{"compound": "SnZn2Rh4Ge", "space_group": "#123", "method": "DFT (r2SCAN)", "remark": "metallic, and in good metals electrons carry most of the heat", "bulk over shear modulus": 2.82, "longitudinal sound speed [km/s]": 5.23, "transverse sound speed [km/s]": 2.57, "mean sound speed [km/s]": 2.88, "Debye temperature [K]": 354, "minimum lattice thermal conductivity [W/(m K)]": 0.98}
{"compound": "Ba2Ag2Al", "space_group": "C2/c", "method": "DFT (r2SCAN)", "remark": "metallic, and in good metals electrons carry most of the heat", "bulk over shear modulus": 2.39, "longitudinal sound speed [km/s]": 2.85, "transverse sound speed [km/s]": 1.48, "mean sound speed [km/s]": 1.65, "Debye temperature [K]": 158, "minimum lattice thermal conductivity [W/(m K)]": 0.33}